DFT results

[r2SCAN] TiRuRhMg (space group F-43m), on the lattice of TiRuRhIn: calculated band gap = 0.00 eV